Calculated properties

Ca<sub>3</sub>Sb<sub>2</sub>Te<sub>2</sub>S<sub>4</sub> (R-3m, no. 166) by r2SCAN => r2SCAN gap without the coupling 1.32 eV
La<sub>2</sub>Al<sub>2</sub>GeS<sub>8</sub> (Cmc2<sub>1</sub>, no. 36) by r2SCAN => r2SCAN gap without the coupling 2.19 eV
RaBi2F8 (C2/m) by r2SCAN => r2SCAN gap without the coupling 4.83 eV
C<sub>30</sub>H<sub>34</sub> (P-1, no. 2) by r2SCAN => r2SCAN gap without the coupling 1.71 eV